Mn₃Na₂O₇ [#2] by r2SCAN => largest atomic moment 2.42 μB, magnetisation 0.00 T, lead of parallel spins over the best other order -14 meV per magnetic atom
Fe₂Cu₃CaSb₂O₁₂ [#201] by r2SCAN+U+rVV10 => largest atomic moment 4.00 μB, magnetisation 0.39 T, lead of parallel spins over the best other order -51 meV per magnetic atom
Co₅Si₂B [#140] by r2SCAN => largest atomic moment 1.44 μB, magnetisation 0.76 T, size of the spin polarisation at Fermi level 35 %, lead of parallel spins over the best other order 39 meV per magnetic atom
VNiP [Pnma] by r2SCAN => largest atomic moment 1.28 μB, magnetisation 0.00 T, size of the spin polarisation at Fermi level 0.00 %, lead of parallel spins over the best other order -39 meV per magnetic atom
Sr₂CoB₂O₆ [#12] by r2SCAN => largest atomic moment 2.58 μB, magnetisation 0.00 T, lead of parallel spins over the best other order -8.6 meV per magnetic atom
HfLa₆O₁₂ [#148] by r2SCAN => largest atomic moment 0.29 μB, magnetisation 0.08 T, size of the spin polarisation at Fermi level 99 %, lead of parallel spins over the best other order 13 meV per magnetic atom
NiTlLiF₆ [#102] by r2SCAN+U => largest atomic moment 1.75 μB, magnetisation 0.00 T, lead of parallel spins over the best other order -1 meV per magnetic atom
Mo₂Sr₃O₇ [#15] by r2SCAN+U => largest atomic moment 1.02 μB, magnetisation 0.00 T, lead of parallel spins over the best other order -96 meV per magnetic atom